At the VASP (HSE06 single points, Freysoldt) level, threefold-coordinated oxygen vacancy in a 6 nm HfO$_{2}$ film on 3.3 nm of SiO$_{2}$ shows a binding energy of 0.000 eV, a memory window of 4.73 V, a log10 of the retention time in s of 7.85 and a log10 of the erase time in s of 0.333.